Calculated properties

1. smithsonite (ZnCO3) [R-3c], -3% biaxial strain in the (11-20) plane: DFT-r2SCAN strain perpendicular to the (11-20) plane 2.466 %
2. PbSi2CGe2 [P3m1], (11-20) in-plane biaxial strain of +2%: DFT-r2SCAN strain perpendicular to the (11-20) plane -0.815 %
3. NiAs-type ScTe [P63/mmc], -1% biaxial strain in the (11-20) plane: DFT-r2SCAN strain perpendicular to the (11-20) plane 1.041 %
4. Ta2Nb2CN [P3m1], (11-20) in-plane biaxial strain of +2%: DFT-r2SCAN strain perpendicular to the (11-20) plane -1.321 %
5. HgMg3Se3Te [P3m1], (11-20) in-plane biaxial strain of -1.2%: DFT-HSE06 strain perpendicular to the (11-20) plane 1.258 %
6. Sn3Ge8Pb [P3m1], (11-20) in-plane biaxial strain of -2.25%: DFT-r2SCAN strain perpendicular to the (11-20) plane 1.240 %
7. B2PSb [R3m], +3% biaxial strain in the (11-20) plane: DFT-r2SCAN strain perpendicular to the (11-20) plane -0.783 %
8. Be2Zn3Se4Te [R3m], (11-20) in-plane biaxial strain of -3%: DFT-HSE06 strain perpendicular to the (11-20) plane 2.219 %
9. CsSrCO3F [P-6m2], +1.5% biaxial strain in the (11-20) plane: DFT-r2SCAN strain perpendicular to the (11-20) plane -1.038 %
10. HfTaGaC [P-3m1], (11-20) in-plane biaxial strain of +1%: DFT-r2SCAN strain perpendicular to the (11-20) plane -0.554 %
11. Nb2GaC MAX phase [P63/mmc], -1.2% biaxial strain in the (11-20) plane: DFT-r2SCAN strain perpendicular to the (11-20) plane 0.942 %
12. CdZn3O4 [R3m], (11-20) in-plane biaxial strain of -2.4%: DFT-HSE06 strain perpendicular to the (11-20) plane 2.582 %
13. KSrRhF6 [P312], (11-20) in-plane biaxial strain of +1.5%: DFT-r2SCAN strain perpendicular to the (11-20) plane -1.817 %
14. CdZn4S3Te2 [R3m], (11-20) in-plane biaxial strain of -1.5%: DFT-HSE06 strain perpendicular to the (11-20) plane 1.337 %
15. BaSr2ZnSi2O8 [P-3m1], (11-20) in-plane biaxial strain of -1.5%: DFT-r2SCAN strain perpendicular to the (11-20) plane 1.187 %
16. wurtzite ZnSe [P63mc], +2% biaxial strain in the (11-20) plane: DFT-r2SCAN strain perpendicular to the (11-20) plane -1.417 %
17. HfPt2Ga [P63/mmc], (11-20) in-plane biaxial strain of +1.5%: DFT-r2SCAN strain perpendicular to the (11-20) plane -1.450 %
18. hexagonal-diamond germanium, (11-20) in-plane biaxial strain of -1.2%: DFT-r2SCAN strain perpendicular to the (11-20) plane 0.552 %
19. Mg2Zn3STe4 [R3m], +1% biaxial strain in the (11-20) plane: DFT-r2SCAN strain perpendicular to the (11-20) plane -0.709 %
20. RbPtO6I [P312], +1.6% biaxial strain in the (11-20) plane: DFT-r2SCAN strain perpendicular to the (11-20) plane -1.019 %
21. hexagonal lithium peroxide, (11-20) in-plane biaxial strain of -1%: DFT-r2SCAN strain perpendicular to the (11-20) plane 0.410 %
22. YFI2 [P63/mmc], (11-20) in-plane biaxial strain of +1.5%: HSE06+D3 strain perpendicular to the (11-20) plane -0.698 %
23. InAlSb2 [P3m1], (11-20) in-plane biaxial strain of +4.5%: DFT-r2SCAN strain perpendicular to the (11-20) plane -2.330 %
24. Ti2CuAg3 [P-6m2], (11-20) in-plane biaxial strain of -1.5%: DFT-r2SCAN strain perpendicular to the (11-20) plane 1.210 %